DFT results

Q: What does DFT (PBEsol) give for Heusler GeMnRh2(110) (Fm-3m, cubic) (4.3 Å thick film)?
A: The mean nearest-neighbour distance is 2.542 Å, the distance between the top and bottom atomic planes of the slab is 2.434 Å and the shortest interatomic distance is 2.530 Å.